Calculated properties

| crystal | space group | case | theory | result |
|---|---|---|---|---|
| titanium niobium gallium carbide (TiNbGaC) | P6̄m2 | neutral Ti-on-Nb antisite (TiNb), calculated in a cell of 32 atoms | r2SCAN meta-GGA | mean outward shift of the defect site's first shell of neighbours -0.024 Å; largest shift of a host atom 0.048 Å |
| TaAu5 | C2/m | (110) surface, 11.1 Å film | PET-OMAD-S (machine-learned potential) | surface energy 1.51 J/m² |